{"formula": "tetragonal FeNiIr4Ga2", "sg": "P4/mmm, #123", "xc": "r2SCAN", "electrons per atom (filled shells, Ga 4s)": 1.2, "band centre from the Fermi level (filled shells, Ga 4s) [eV]": -8.30, "electrons per atom (filled shells, Ga 4p)": 2.4, "band centre from the Fermi level (filled shells, Ga 4p) [eV]": -5.02}
{"formula": "tetragonal SrInP", "sg": "P4/nmm, #129", "xc": "r2SCAN+rVV10", "bulk modulus [GPa]": 41}
{"formula": "Zr4CuAu", "sg": "P4/mmm", "xc": "r2SCAN", "interband ε2 (0.5 eV)": 66, "interband ε2 (0.75 eV)": 57, "interband ε2 (1 eV)": 33, "interband ε2 (1.25 eV)": 30, "interband ε2 (1.5 eV)": 31, "interband ε2 (2 eV)": 23}
{"formula": "orthorhombic ordered TiI1.5Cl0.5", "sg": "Pmn21, #31", "xc": "HSE06", "calculated least direct gap [eV]": 2.63, "calculated band gap with spin-orbit coupling [eV]": 2.48}